HfInAlMgO6 in R3; DFT (PBEsol); static k value: 13.6
MnCdS2 in Cm; DFT (r2SCAN); maximum local spin moment: 4.357 μB